DFT (r2SCAN) predicts that Y2ScZn3 [P-3m1, trigonal] has an incompressibility of 70 GPa.

DFT (r2SCAN) predicts that Nb3NiSi3 [C2/m, monoclinic] has an incompressibility of 208 GPa.